Computed values

Formula & System & Functional & Remark & Quadrupole coupling C_Q of ⁷¹Ga [MHz] & Field-gradient asymmetry η \\
\hline
non-crystalline Ga-Zn oxide of metal composition Ga:Zn = 5:1 & Ga atom (bonded to 4 O at 1.83 to 1.94 Å), quenched, defect-free, sample ID 7 & r2SCAN meta-GGA & such values missed their lab check; a learned potential made the glass & -16.5 & 0.79 \\
amorphous In-Ga oxide (In:Ga = 1:5) & Ga atom (bonded to 5 O at 1.88 to 2.00 Å) (the higher in coupling of 2 such), defect-free, quenched sample 5 & r2SCAN meta-GGA & such values missed their lab check; a learned potential made the glass & 24.4 & 0.56 \\